{"compound": "carborundum (SiC)", "space_group": "F-43m", "system": "F interstitial at the Si-core 30° Shockley partial dislocation, Burgers vector 1/6⟨112⟩, line along ⟨110⟩, glide plane (111), core structure: glide set, with its core atoms paired along the line, one defect per 12.3 Å of line", "method": "DFT (r2SCAN)", "distance from F to its nearest atom (in the bulk, charge +1) [Å]": 1.52, "Löwdin charge of F (in the bulk, charge +1) [e]": -0.26}